DFT results

Formula	Space group	Theory	Result
Pb2SnSeTe2	#44	r2SCAN+rVV10	enthalpy of formation -0.47 eV/atom
PbMg3SSe3	Pmm2	DD-PBE0	computed minimum direct band gap 2.721 eV